Computed values

DFT-PBEsol predicts that MgSiF6 in Fm-3m has a polycrystalline shear modulus in the Voigt-Reuss-Hill approximation of 48.21 GPa, a Young's modulus (Voigt–Reuss–Hill average) of 122.4 GPa, an elastic modulus C11 of 211.5 GPa, an elastic modulus C12 of 26.70 GPa and an elastic modulus C44 of 30.22 GPa. PET-OMat-S (machine-learned potential) gives Cs2AlVTe4 in C2 a polycrystalline shear modulus in the Voigt-Reuss-Hill approximation of 4.05 GPa, a Young's modulus (Voigt–Reuss–Hill average) of 10.60 GPa, a highest phonon frequency at q = 0 for the cell used in the calculation of 309.7 cm⁻¹, an excess enthalpy over a mechanical mixture of C2/c CsVTe2 and C2/c CsAlTe2 of 26.78 meV per atom, a polycrystalline Poisson's ratio ν (Hill average) of 0.308 and a longitudinal wave velocity of the polycrystalline aggregate of 1.889 km/s. PET-OMAD-S (machine-learned potential) predicts that NiSbAs in P2_1/c has a polycrystalline shear modulus in the Voigt-Reuss-Hill approximation of 45.50 GPa, a Young's modulus (Voigt–Reuss–Hill average) of 119.5 GPa, a polycrystalline Poisson's ratio ν (Hill average) of 0.313, a longitudinal wave velocity of the polycrystalline aggregate of 4.652 km/s, a vt (polycrystal) of 2.428 km/s and a Debye temperature (elastic) of 306.8 K. PET-MAD-S 1.6+D3(BJ) (machine-learned potential) gives GaRhF6 in R-3 a polycrystalline shear modulus in the Voigt-Reuss-Hill approximation of 42.62 GPa, a Young's modulus (Voigt–Reuss–Hill average) of 103.2 GPa, an elastic modulus C11 of 104.3 GPa, an elastic modulus C12 of 10.02 GPa, an elastic modulus C13 of 50.76 GPa and an elastic modulus C33 of 127.1 GPa. PET-OMat-S (machine-learned potential) predicts that Sc2Zn in Cmcm has a polycrystalline shear modulus in the Voigt-Reuss-Hill approximation of 36.22 GPa, a Young's modulus (Voigt–Reuss–Hill average) of 91.36 GPa, a polycrystalline Poisson's ratio ν (Hill average) of 0.261, a longitudinal wave velocity of the polycrystalline aggregate of 5.197 km/s, a vt (polycrystal) of 2.955 km/s and a Debye temperature (elastic) of 356.1 K. DFT-PBEsol gives KLiS in P4/nmm a polycrystalline shear modulus in the Voigt-Reuss-Hill approximation of 19.12 GPa, a Young's modulus (Voigt–Reuss–Hill average) of 47.45 GPa, an elastic modulus C11 of 61.87 GPa, an elastic modulus C12 of 12.30 GPa, an elastic modulus C13 of 20.37 GPa and an elastic modulus C33 of 45.82 GPa. PET-OMAD-S (machine-learned potential) gives Ti6PtPd in Pm-3 a polycrystalline shear modulus in the Voigt-Reuss-Hill approximation of 63.83 GPa, a Young's modulus (Voigt–Reuss–Hill average) of 166.5 GPa, an elastic modulus C11 of 226.9 GPa, an elastic modulus C12 of 99.20 GPa, an elastic modulus C44 of 63.82 GPa and a polycrystalline Poisson's ratio ν (Hill average) of 0.304. DFT-PBEsol predicts that In4Al2NAs5 in Pm has a polycrystalline shear modulus in the Voigt-Reuss-Hill approximation of 30.27 GPa, a Young's modulus (Voigt–Reuss–Hill average) of 78.97 GPa, a polycrystalline Poisson's ratio ν (Hill average) of 0.304, an empirically estimated Vickers hardness of 4.571 GPa, a longitudinal wave velocity of the polycrystalline aggregate of 4.536 km/s and a vt (polycrystal) of 2.406 km/s. SevenNet-0 (machine-learned potential) predicts that Be4Te3O in P-43m has a polycrystalline shear modulus in the Voigt-Reuss-Hill approximation of 21.48 GPa, a Young's modulus (Voigt–Reuss–Hill average) of 57.85 GPa, an elastic modulus C11 of 83.79 GPa, an elastic modulus C12 of 52.58 GPa, an elastic modulus C44 of 26.60 GPa and a polycrystalline Poisson's ratio ν (Hill average) of 0.347. DFT (r2SCAN) gives GaAsO4 in C222_1 a polycrystalline shear modulus in the Voigt-Reuss-Hill approximation of 21.43 GPa, a Young's modulus (Voigt–Reuss–Hill average) of 46.66 GPa, a polycrystalline Poisson's ratio ν (Hill average) of 0.089, a longitudinal wave velocity of the polycrystalline aggregate of 3.493 km/s and a vt (polycrystal) of 2.347 km/s. DFT-PBEsol gives InAsS in P2_1/m a polycrystalline shear modulus in the Voigt-Reuss-Hill approximation of 31.34 GPa, a Young's modulus (Voigt–Reuss–Hill average) of 80.48 GPa, a polycrystalline Poisson's ratio ν (Hill average) of 0.284, a longitudinal wave velocity of the polycrystalline aggregate of 4.245 km/s, a vt (polycrystal) of 2.331 km/s and a Debye temperature (elastic) of 279.1 K. PET-OMat-S+D3(BJ) (machine-learned potential) predicts that Sc5InGaN7 in R3m has a polycrystalline shear modulus in the Voigt-Reuss-Hill approximation of 114.7 GPa, a Young's modulus (Voigt–Reuss–Hill average) of 289.2 GPa, an elastic modulus C11 of 388.6 GPa, an elastic modulus C12 of 123.7 GPa, an elastic modulus C13 of 100.4 GPa and an elastic modulus C33 of 386.6 GPa. MACE-MPA-0 (machine-learned potential) gives K2Bi2O5 in P1 a polycrystalline shear modulus in the Voigt-Reuss-Hill approximation of 13.51 GPa, a Young's modulus (Voigt–Reuss–Hill average) of 34.03 GPa, a highest phonon frequency at q = 0 for the cell used in the calculation of 561.7 cm⁻¹, a polycrystalline Poisson's ratio ν (Hill average) of 0.260, a longitudinal wave velocity of the polycrystalline aggregate of 2.871 km/s and a vt (polycrystal) of 1.636 km/s. PET-OMat-S (machine-learned potential) predicts that InAl3NSb3 in R3m (remark: doubtful: the cell is unstable against strain in DFT) has a polycrystalline shear modulus in the Voigt-Reuss-Hill approximation of 23.65 GPa, a Young's modulus (Voigt–Reuss–Hill average) of 62.09 GPa, an elastic modulus C11 of 98.23 GPa, an elastic modulus C12 of 47.39 GPa, an elastic modulus C13 of 32.19 GPa and an elastic modulus C33 of 82.73 GPa. PET-OMat-S (machine-learned potential) gives CsNa2Au3 in P4/mmm a polycrystalline shear modulus in the Voigt-Reuss-Hill approximation of 10.21 GPa, a Young's modulus (Voigt–Reuss–Hill average) of 25.97 GPa, an elastic modulus C11 of 26.25 GPa, an elastic modulus C12 of 15.03 GPa, an elastic modulus C13 of 10.70 GPa and an elastic modulus C33 of 48.77 GPa. PET-OMat-S (machine-learned potential) gives ZrRuS in F-43m a polycrystalline shear modulus in the Voigt-Reuss-Hill approximation of 63.57 GPa, a Young's modulus (Voigt–Reuss–Hill average) of 164.6 GPa, an elastic modulus C11 of 201.8 GPa, an elastic modulus C12 of 99.51 GPa, an elastic modulus C44 of 73.52 GPa and a polycrystalline Poisson's ratio ν (Hill average) of 0.295. DFT-PBEsol predicts that Cd3Hg3S2Se4 in P3m1 has a polycrystalline shear modulus in the Voigt-Reuss-Hill approximation of 14.74 GPa, a Young's modulus (Voigt–Reuss–Hill average) of 40.53 GPa, an elastic modulus C11 of 74.64 GPa, an elastic modulus C12 of 46.98 GPa, an elastic modulus C13 of 39.24 GPa and an elastic modulus C33 of 85.26 GPa. PET-OMAD-S (machine-learned potential) predicts that Mg6SnO8 in Fm-3m has a polycrystalline shear modulus in the Voigt-Reuss-Hill approximation of 91.03 GPa, a Young's modulus (Voigt–Reuss–Hill average) of 221.3 GPa, an elastic modulus C11 of 220.7 GPa, an elastic modulus C12 of 84.25 GPa, an elastic modulus C44 of 110.4 GPa and a polycrystalline Poisson's ratio ν (Hill average) of 0.216. MACE-MPA-0 (machine-learned potential) gives CaPtLi2 in P4/mmm a polycrystalline shear modulus in the Voigt-Reuss-Hill approximation of 20.18 GPa, a Young's modulus (Voigt–Reuss–Hill average) of 51.36 GPa, an elastic modulus C11 of 76.91 GPa, an elastic modulus C12 of 53.57 GPa, an elastic modulus C13 of 16.57 GPa and an elastic modulus C33 of 44.07 GPa. MACE-MPA-0 (machine-learned potential) gives CaInAlGe2 in P3m1 a polycrystalline shear modulus in the Voigt-Reuss-Hill approximation of 22.95 GPa, a Young's modulus (Voigt–Reuss–Hill average) of 59.33 GPa, an elastic modulus C11 of 79.36 GPa, an elastic modulus C12 of 33.19 GPa, an elastic modulus C13 of 30.73 GPa and an elastic modulus C33 of 81.21 GPa. PET-OMAD-S (machine-learned potential) gives Ag2Au2Al in C2/m a polycrystalline shear modulus in the Voigt-Reuss-Hill approximation of 27.06 GPa, a Young's modulus (Voigt–Reuss–Hill average) of 75.67 GPa, a highest phonon frequency at q = 0 for the cell used in the calculation of 218.5 cm⁻¹, a polycrystalline Poisson's ratio ν (Hill average) of 0.398, a longitudinal wave velocity of the polycrystalline aggregate of 3.521 km/s and a vt (polycrystal) of 1.448 km/s. MACE-MPA-0 (machine-learned potential) predicts that CsMgN3O6 in R3 has a polycrystalline shear modulus in the Voigt-Reuss-Hill approximation of 13.33 GPa, a Young's modulus (Voigt–Reuss–Hill average) of 34.99 GPa, an elastic modulus C11 of 53.31 GPa, an elastic modulus C12 of 18.64 GPa, an elastic modulus C13 of 20.87 GPa and an elastic modulus C33 of 52.13 GPa. SevenNet-l3i5 (machine-learned potential) predicts that Cu2CdSiSeTe3 in Cm has a polycrystalline shear modulus in the Voigt-Reuss-Hill approximation of 18.51 GPa, a Young's modulus (Voigt–Reuss–Hill average) of 49.38 GPa, a polycrystalline Poisson's ratio ν (Hill average) of 0.334, a longitudinal wave velocity of the polycrystalline aggregate of 3.652 km/s, a vt (polycrystal) of 1.823 km/s and a Debye temperature (elastic) of 202.5 K. PET-OMat-S (machine-learned potential) gives NbRu2 in Immm a polycrystalline shear modulus in the Voigt-Reuss-Hill approximation of 96.48 GPa, a Young's modulus (Voigt–Reuss–Hill average) of 254.1 GPa, a polycrystalline Poisson's ratio ν (Hill average) of 0.317, a longitudinal wave velocity of the polycrystalline aggregate of 5.826 km/s, a vt (polycrystal) of 3.017 km/s and a Debye temperature (elastic) of 404.1 K.